DFT results

Pt10SnPb in Pmmm, No. 47 by GGA-PBEsol → E_form -0.12 eV/atom